crystal & space group & functional & remark & formation energy per atom [eV per atom] \\
\hline
Hf3WSe5Te3 & P3m1 & rev-vdW-DF2 & doubtful: it includes the strain energy of another functional's geometry & -0.89 \\
WNi2 & Cmcm, orthorhombic & MS2 & doubtful: it includes the strain energy of another functional's geometry & -0.04 \\
TlAlS2 & I-4m2, tetragonal & PET-MAD-S 1.6 (machine-learned potential) & - & -1.02 \\
CsNaHgF6 & P3m1 & HSE & - & -1.63 \\
YNi4In & F-43m, cubic & r2SCAN+rVV10 & - & -0.37 \\
Hf2Mo2CN2 & Imm2, orthorhombic & PET-OMat-S (machine-learned potential) & - & -0.80 \\
ZnCAs2 & R-3m, rhombohedral & PET-MAD-S 1.6 (machine-learned potential) & - & 0.74 \\
Ge2C3 & C2/m & r²SCAN & - & 0.96 \\